SiO2/Si(001) (model 3), Si atom (bonded to 4 Si at 2.31 to 2.36 Å; 2.4 Å from the defect's centre; 4.8 Å into the Si from the interface) at a Si vacancy (charge +1; spin moment 1 μB; 3.4 Å into the Si from the interface) in a stack by r2SCAN ΔSCF on HSE06 geometries (remark: atoms' shifts narrowly missed their lab check; one small model of the interface; the mean of any spin-split line; atoms move off their sites; the defect has rebonded away from its first site; the frozen core made Si's shifts 12% too large in test molecules) → core-level Si 2p binding-energy shift (relative to the mean line inside the Si without the defect) 0.12 eV